formula & case & functional & remark & net GPC (Rh, 200 °C) [atoms/nm²] \\
\hline
thermal (plasma-free) ALD of Rh on Rh(111), RhF₆ + B₂H₆ chemistry & doses: 10 Pa for 2 s then 100 Pa for 10 s, with 5 s purges & a mean-field microkinetic model on r2SCAN+rVV10//rev-vdW-DF2 (worse than guessing on published processes) & this model missed its lab check; saturation is unsure, as dense layers rebuild the surface; the slab's lower magnetic state isn't used; self-limited growth, with solid Rh5B4 favoured; the outcome rests on a by-product's vapour pressure, which is very unsure & 5.9 \\